Q: What does DFT-r2SCAN give for delafossite YCuO2 (R-3m)?
A: The Frohlich parameter (hole) is 3.9 and the Fröhlich α for electrons is 1.6.

Q: What does DFT-r2SCAN give for Rb2HgS2 (Pbcm)?
A: The Frohlich parameter (hole) is 8.7 and the Fröhlich α for electrons is 3.3.

Q: What does DFT-r2SCAN give for TmAcW₂N₆ (#15)?
A: The Frohlich parameter (hole) is 1.7 and the Fröhlich α for electrons is 2.0.

Task: estimate the DFT-r2SCAN result for orthorhombic MgGeN2 (Pna21).
Answer: Frohlich parameter (hole) 1.4 and Fröhlich α for electrons 0.62

Q: What does DFT-r2SCAN give for GaAl₃N₄ (#8)?
A: The Frohlich parameter (hole) is 1.6 and the Fröhlich α for electrons is 0.64.

Task: estimate the DFT-r2SCAN result for CuPt-ordered In₂AsP.
Answer: Frohlich parameter (hole) 0.22 and Fröhlich α for electrons 0.077

Task: estimate the DFT-r2SCAN result for CuAl₃As₂Se₂ (#115).
Answer: Frohlich parameter (hole) 0.47 and Fröhlich α for electrons 0.38

Q: What does DFT-r2SCAN give for IrAsP (#14)?
A: The Frohlich parameter (hole) is 0.19 and the Fröhlich α for electrons is 0.31.

Task: estimate the DFT-r2SCAN result for rhombohedral yttrium oxyfluoride.
Answer: Frohlich parameter (hole) 6.7 and Fröhlich α for electrons 4.6

Q: What does DFT-r2SCAN give for Cd2TeSe (I-42d)?
A: The Frohlich parameter (hole) is 0.77 and the Fröhlich α for electrons is 0.33.

Task: estimate the DFT-r2SCAN result for hexagonal perovskite Ba₅Nb₄O₁₅.
Answer: Frohlich parameter (hole) 7.2 and Fröhlich α for electrons 3.5

Q: What does DFT-r2SCAN give for HgCd₃Se₄ (#215)?
A: The Frohlich parameter (hole) is 1.2 and the Fröhlich α for electrons is 0.38.

Task: estimate the DFT-r2SCAN result for CuMg₂GaSe₄ (#121).
Answer: Frohlich parameter (hole) 0.99 and Fröhlich α for electrons 0.37

Q: What does DFT-r2SCAN give for A-type dysprosium oxide?
A: The Frohlich parameter (hole) is 2.8 and the Fröhlich α for electrons is 2.4.

Q: What does DFT-r2SCAN give for stannite-type Cu₂ZnSiTe₄?
A: The Frohlich parameter (hole) is 0.16 and the Fröhlich α for electrons is 0.12.

Q: What does DFT-r2SCAN give for Al4SiC4 (P63mc)?
A: The Frohlich parameter (hole) is 1.7 and the Fröhlich α for electrons is 0.53.

Task: estimate the DFT-r2SCAN result for Ca2CdAs2 (Cmc21).
Answer: Frohlich parameter (hole) 0.75 and Fröhlich α for electrons 0.46

Q: What does DFT-r2SCAN give for Mo2SeS3 (P3m1)?
A: The Frohlich parameter (hole) is 0.019 and the Fröhlich α for electrons is 0.020.

Task: estimate the DFT-r2SCAN result for Mg2OS (Pmmn).
Answer: Frohlich parameter (hole) 3.5 and Fröhlich α for electrons 2.0

Q: What does DFT-r2SCAN give for YCuSnS₃ (#11)?
A: The Frohlich parameter (hole) is 1.5 and the Fröhlich α for electrons is 1.7.

Q: What does DFT-r2SCAN give for monocalcium aluminate (#11)?
A: The Frohlich parameter (hole) is 3.7 and the Fröhlich α for electrons is 3.6.

Task: estimate the DFT-r2SCAN result for chalcopyrite silver aluminum selenide (#122).
Answer: Frohlich parameter (hole) 0.90 and Fröhlich α for electrons 0.40

Task: estimate the DFT-r2SCAN result for pyrochlore-type scandium disilicate.
Answer: Frohlich parameter (hole) 4.0 and Fröhlich α for electrons 5.8

Task: estimate the DFT-r2SCAN result for Hf₃GeO₈ (#121).
Answer: Frohlich parameter (hole) 3.8 and Fröhlich α for electrons 3.1